Y4C2Se (space group R-3m) by r²SCAN+rVV10 => layer exfoliation energy 105.3 meV/Å^2, energy of exfoliation 178 meV atom⁻¹, exfoliation energy from a more stable stacking 114.5 meV/Å^2, density of states D(EF) of the free-standing layer 0.67 per eV per atom, monolayer work function 3.72 eV
ZnGeSe2 (space group R3m) by r²SCAN+rVV10 => layer exfoliation energy 52.6 meV/Å^2, energy of exfoliation 175 meV atom⁻¹, exfoliation energy E_exf with the layer frozen at its bulk geometry 64.0 meV/Å^2, electrostatic potential step across the monolayer 2.54 eV, overall nucleus-to-nucleus thickness of the 2D sheet 4.75 Å
NbHSeS (space group R3m) by r²SCAN+rVV10 => layer exfoliation energy 21.9 meV/Å^2, energy of exfoliation 54 meV atom⁻¹, exfoliation energy from a more stable stacking 22.6 meV/Å^2, electrostatic potential step across the monolayer 0.60 eV
RhSbTe4 (space group P2/m) by r²SCAN+rVV10 => layer exfoliation energy 27.2 meV/Å^2, energy of exfoliation 135 meV atom⁻¹, exfoliation energy E_exf with the layer frozen at its bulk geometry 33.7 meV/Å^2